Compound; Symmetry; Method; Remark; Energy of mixing from CdZnO2 and CdMnO2 in the Cm structure [meV/atom]
Cd3MnZn2O6; Cm; TPSS; doubtful: it includes the strain energy of another functional's geometry; -7.238